crystal & case & theory & Bader charge of the reacting W atom at the transition state [e] & Bader charge of the reacting C atom at the transition state [e] & Bader charge of the reacting H atom at the transition state [e] \\
\hline
W (110), bare & reaction Hf(NMe2)4 → C8H23HfN4* + H* (by C-H scission; Hf(NMe2)4 = tetrakis(dimethylamido)hafnium) at a full inhibitor layer of 1,2,4-triazole (bound by triazole → C2H3N3*; 2.7 per nm²), less one molecule per cell,, 1.48 nm² supercell & r²SCAN+rVV10 & 0.24 & 0.14 & -0.14 \\